First-principles data

We ran r2SCAN+U on PbMoO₅ (C2/c) and found that its ΔE_f is -1.46 eV atom⁻¹.
We ran r²SCAN on Tl2HfO3 (F-43m) and found that its ΔE_f is -2.08 eV atom⁻¹.
We ran rev-vdW-DF2 on PdGaOsAsTe₂ (P2₁/c) and found that its ΔE_f is -0.26 eV atom⁻¹.
We ran r²SCAN on NiP (Cmc2₁) and found that its ΔE_f is -0.46 eV atom⁻¹.
When Ca₃MgTe₄ (I4/mmm) is calculated with r²SCAN, the ΔE_f is -1.66 eV atom⁻¹.
We ran r2SCAN+U on Mg₃₅Mn₄GeO₄₀ (Cm) and found that its ΔE_f is -2.86 eV atom⁻¹.
When B₂O₃ (P6̄) is calculated with r²SCAN, the ΔE_f is -2.50 eV atom⁻¹. Measurements on B2O3 (phase not stated) find a formation enthalpy of -1273 kJ/mol (298 K).
We ran r2SCAN+rVV10 on WGa31Sn8Sb16Te8 (Cm) and found that its ΔE_f is -0.12 eV atom⁻¹.
When CuMgScS₃ (R3m) is calculated with r²SCAN, the ΔE_f is -1.50 eV atom⁻¹.
When La3Bi5O8I4Cl4 (Cmm2) is calculated with r2SCAN+rVV10, the ΔE_f is -2.05 eV atom⁻¹.
When Ni2GeO4 (Fd-3m) is calculated with r2SCAN+U+rVV10, the ΔE_f is -1.58 eV atom⁻¹.
We ran HSE on BiGe₇O₁₅F (P1) (treated as non-magnetic) and found that its ΔE_f is -1.64 eV atom⁻¹.
When ZrTaN (P4/nmm) is calculated with r²SCAN, the ΔE_f is -1.27 eV atom⁻¹.
We ran r²SCAN on CsMgBi (P6₃/mmc) and found that its ΔE_f is -0.51 eV atom⁻¹.
We ran r2SCAN+rVV10 on LuVO₄ (C2/m) and found that its ΔE_f is -3.24 eV atom⁻¹.
When Ca27RuC26Se9 (P3m1) is calculated with B3LYP, the ΔE_f is -0.77 eV atom⁻¹.